Computed values

r2SCAN+rVV10 gives the reaction O-H* + ZnMe2 → O-ZnMe* + CH4 (first ligand exchange) on hydroxylated α-Al2O3(0001) surface with 15.3 nm⁻² of bridging OH (slab area 1.37 nm² per cell) a ZPE correction to the activation energy relative to the adsorbed state of -0.13 eV, a ΔZPE‡ relative to the separated reactants of -0.09 eV, a change in zero-point energy upon adsorption, before any reaction of 0.04 eV and a zero-point vibrational energy (ZPVE) correction to the energy of reaction, from separated reactants to separated products of -0.01 eV.
r2SCAN+rVV10 predicts that the reaction Si-O-H* + Sn(NMe2)4 → Si-O-Sn(NMe2)3* + HNMe2 (next cycle's ligand exchange; following O-H* + SiCl4 → O-SiCl3* + HCl and then O-SiCl3* + H2O → O-SiCl2(OH)* + HCl and then O-SiCl2(OH)* + H2O → O-SiCl(OH)2* + HCl and then O-SiCl(OH)2* + H2O → O-Si(OH)3* + HCl; the grafted Si is bonded to one O of the surface) on (101)-oriented alpha-cristobalite SiO2 with a silanol number of 4.9 OH/nm2 (all single silanols) (slab area 1.63 nm² per cell) has a ZPE correction to the activation energy relative to the adsorbed state of -0.10 eV, a ΔZPE‡ relative to the separated reactants of -0.08 eV, a change in zero-point energy upon adsorption, before any reaction of 0.02 eV and a zero-point vibrational energy (ZPVE) correction to the energy of reaction, from separated reactants to separated products of -0.01 eV.
r2SCAN+rVV10 predicts that the reaction CH3* + H* → CH4(g) (recombinative desorption) at facing atoms of two dimer rows (Ge-CH3 and Ge-H) on Ge(001) 2×1 surface without co-adsorbates (periodic surface cell, 2.56 nm²) has a zero-point vibrational energy correction to the barrier height of -0.06 eV and a zero-point vibrational energy (ZPVE) correction to the reaction energy for forming the separated products of 0.02 eV.
r2SCAN+rVV10 predicts that the reaction N-SiH(NMe2)2* + N → N-SiH(NMe2)(NMeCH2)* + NH (hydrogen abstraction by a radical; following N-H* + SiH(NMe2)3 → N-SiH(NMe2)2* + HNMe2; the grafted Si is bonded to one NH of the surface) on β-Si3N4(0001) slab with 6.0 NH2 and 6.0 NH surface sites per nm² (slab area 1.50 nm² per cell) has a ZPE correction to the activation energy relative to the adsorbed state of -0.17 eV, a ΔZPE‡ relative to the separated reactants of -0.15 eV and a zero-point vibrational energy (ZPVE) correction to the energy of reaction, from separated reactants to separated products of -0.18 eV.
r2SCAN+rVV10 gives the reaction N2H4(g) → NH2* + NH2* (dissociative adsorption; NH2 goes to the Al adatom and NH2 to the Al rest atom) at an adatom and the nearest rest atom (bare Al and bare Al) on clean Al-adatom AlN(0001)-(2×2) surface (periodic surface cell, 1.00 nm²) (remark: an electron probably moves on adsorption; the surface has already gained unpaired spins) a ZPE correction to the activation barrier, relative to the adsorbed state of -0.08 eV and a ZPE(adsorbed state before reaction) − ZPE(separated reactants) of 0.07 eV.